Computed values

[PBEsol on r2SCAN+rVV10 geometries] wurtzite Al0.67Sc0.33N(0001) capacitor with short-circuited Pt(111) electrodes, 8 cation planes thick, ordered alloy (minority cations in zigzag chains), epitaxially strained fcc Pt, ideally abrupt interfaces, single polar domain, W as the top electrode's first atomic plane, P down, away from the top interface (remark: not checked against measurements): ΔΦBn at the top interface vs. the unmodified interface = -1.06 eV
[RPBE on r2SCAN+rVV10 geometries] wurtzite Al0.67Sc0.33N(0001) capacitor with short-circuited Mo(110) electrodes, 8 cation planes thick, ordered alloy with zigzag chains of the rarer cation, bcc Mo strained to fit the film, abrupt single-domain model, with Ta in place of the metal of the electrode's first plane at its top interface, polarized toward the top interface (remark: not checked against measurements): ΔΦBn at the top interface vs. the unmodified interface = 0.03 eV
[LDA on r2SCAN+rVV10 geometries] W/o-Hf0.5Zr0.5O2/W stack in short circuit ((001)-oriented Pca2_1 film, (110)-oriented metal), 8 cation monolayers, chemically ordered alloy, epitaxially strained bcc W, ideal abrupt monodomain, nonpolar reference cubic fluorite, Ta substituted for the electrode metal in the plane next to the film at the top interface, P pointing into the top interface (remark: not checked against measurements): ΔΦBn at the top interface vs. the unmodified interface = -0.54 eV
[LDA on r2SCAN+rVV10 geometries] Ru/o-Hf0.5Zr0.5O2/Ru stack in short circuit ((111)-oriented Pca2_1 film, (0001)-oriented metal), 6 cation planes thick, ordered alloy, hcp Ru strained to the oxide's in-plane lattice, abrupt single-domain model, P relative to fluorite (cubic), top Ru electrode with its interface plane replaced by W, P away from the top interface (remark: not checked against measurements): ΔΦBn at the top interface vs. the unmodified interface = -0.24 eV
[r2SCAN+rVV10] short-circuited TiN(111)/wz-Al0.67Sc0.33N(0001)/TiN(111) heterostructure with each electrode terminated by its Ti plane, 8 cation planes thick, ordered alloy with zigzag chains of the minority cation, rock-salt TiN strained to the film, abrupt single-domain model, Pt replacing the metal in the electrode's first plane at the top interface, P pointing away from the top interface (remark: not checked against measurements; the electrode is strained by up to 5.6%; an electrode reconstructed): ΔΦBn at the top interface vs. the unmodified interface = 0.95 eV
[r2SCAN+rVV10] a shorted capacitor of polar (Pca21) Hf0.5Zr0.5O2 (001) between Ti-ended TiN(111) electrodes, 8 cation planes thick, ordered alloy, rock-salt TiN strained to fit the film, abrupt single-domain model, polarization counted from cubic fluorite, with Ta in place of the metal of the electrode's first plane at its top interface, polarized toward the top interface (remark: not checked against measurements; the reference film became distorted at an interface): ΔΦBn at the top interface vs. the unmodified interface = 0.94 eV